Formula & Space group & System & Theory & Remark & Result & lab value \\
\hline
NiMg4O5 (100) surface & #12 & film 8.6 angstroms in thickness & GGA-PBEsol & - & magnetic moment 0.2 μ_B/atom & - \\
Ga5Al3AsSb7 & Pmm2 & Sn substituting for Al (site 2 of 3), 1 in 6 & LDA & doubtful: it includes the strain energy of another functional's geometry & energy of substitution 0.7 eV & - \\
InS & #166 & isolated sheet, 3-layer & HSE06+D3 & - & calculated E_g (direct) 2.060 eV & bulk InS (β, orthorhombic): smallest direct gap 2.58 eV \\
Ag3MgCa4 & #123 & neutral silver vacancy (V_{Ag}) (site 3 of 3), 32-atom supercell, referenced to the pure elements & HSE & doubtful: it includes the strain energy of another functional's geometry & energy of formation 0.6 eV & - \\
Ge2BiInTe5 & P3m1 & Ga substituting for In, 1 in 4 & r2SCAN+rVV10 & - & N(E) within ~0.4 eV of E_F 0.255 states/eV per atom & - \\
AgPd4 & #71 & - & HISS & - & calculated E_g 0.0 eV & - \\
In3ZnAg3 & #194 & gallium substituting for zinc (Ga_{Zn}), 1 of 4 replaced & MS0 & - & N(E) within ~0.4 eV of E_F 0.323 states/eV per atom & - \\
Cu5Mo & #123 & gold substituting for copper (Au_{Cu}) (site 2 of 3), 1 of 45 replaced & r²SCAN & doubtful & N(E) within ~0.4 eV of E_F 0.462 states/eV per atom & - \\
Ti5Si4 & #92 & gallium substituting for silicon (Ga_{Si}) (site 2 of 2), 1 of 16 replaced & GGA-PBEsol & - & N(E) within ~0.4 eV of E_F 0.650 states/eV per atom & - \\
brookite (TiO2) & - & (010) facet, film 9.2 angstroms in thickness & GGA-PBEsol & - & conduction band minimum below the vacuum level 5.3 eV & TiO2 (phase not stated): electron affinity 4.2 eV (approximate, solar cell photoanode) \\
HfSe3 & #11 & gold substituting for selenium (Au_{Se}) (site 1 of 3), 1 of 24 replaced & r2SCAN+D3(BJ) & - & a 5.303 Å; unit cell dimension b 3.721 Å; lattice constant c 9.459 Å; average distance from the dopant site to its nearest neighbor 2.468 Å; volume change per atom -1.959 % & - \\
W4NbTiN6 & #25 & sulfur substituting for nitrogen (S_{N}) (site 1 of 4), 1 of 12 replaced & PET-OMAD-S (machine-learned potential) & - & energy of substitution 2.2 eV & - \\
AlCuPtTi & #216 & neutral titanium on the platinum site (Ti_{Pt}), 32-atom supercell, referenced to the pure elements & r2SCAN+SOC & doubtful: it includes the strain energy of another functional's geometry & energy of formation 3.2 eV & - \\
Ga2ZnBa8 & #2 & neutral native gallium interstitial (Ga_{i}), 33-atom supercell, referenced to the pure elements & r²SCAN & - & energy of formation -0.6 eV & - \\
Li2Ta3N5 & C2/m & - & r²SCAN & - & a 9.816 Å; unit cell dimension b 4.196 Å; lattice constant c 9.632 Å; theoretical density 10.49 g/cm3; average nearest-neighbor distance 2.087 Å; β (conventional cell) 91.05 ° & - \\
FeLa2LiO6 & #148 & - & GGA-PBEsol & not the ground state & largest local magnetic moment (spin contribution) 2.230 μ_B & - \\
VCa6S4O4 & #139 & - & GGA-PBEsol & - & theoretical density 2.856 g/cm3; average nearest-neighbor distance 2.371 Å; a 7.484 Å; lattice constant c 10.04 Å; average O nearest-neighbor distance 1.967 Å; average S nearest-neighbor distance 2.576 Å & - \\
A15 Mo3Ge & #223 & magnesium substituting for germanium (Mg_{Ge}), 1 of 8 replaced & optB88-vdW & - & N(E) within ~0.4 eV of E_F 0.510 states/eV per atom & - \\
cubic NaO3Cl (110) surface & - & film 9.3 angstroms in thickness & r2SCAN+D3(BJ) & - & specific surface energy 0.4 J m⁻² & - \\
Ga4PdPt3Ba2 & #21 & tin substituting for gallium (Sn_{Ga}) (site 3 of 3), 1 of 12 replaced & HSE & - & N(E) within ~0.4 eV of E_F 0.427 states/eV per atom & - \\
L12 AuCu3 & Pm-3m & (311) surface, 6.7 Å film & vdW-DF3-opt2 & - & N(E) within ~0.2 eV of E_F 0.290 states/eV per atom & - \\
Sc2PBi (11-20) surface & #160 & film 5.6 angstroms in thickness & HSE & doubtful: it includes the strain energy of another functional's geometry & specific surface energy 1.1 J m⁻² & - \\
H3O2Rb & Cmc21, no. 36 & potassium substituting for rubidium, substitution level 1/6 & HSE & - & energy of substitution 0.0 eV & - \\
NbTaTi2C4 & #139 & silicon substituting for carbon (Si_{C}) (next to 2 Nb, 2 Ta and 2 Ti), 1 of 16 replaced & r²SCAN & - & N(E) within ~0.4 eV of E_F 0.300 states/eV per atom & - \\